DFT results

Q: What does PBEsol ΔSCF on r2SCAN+rVV10 geometries give for an O atom (bonded to Mo, and to Hf of the surface) of intact adsorbed MoO2Cl2 on am-HfO<sub>2</sub> with a surface OH concentration of 6.7 per nm² (0.84 nm⁻² coverage) (remark: not checked against measurements; one small patch, and a learned potential made the glass)?
A: The core-level O 1s binding-energy shift (relative to O bonded to Mo in gaseous MoO2Cl2) is -2.87 eV.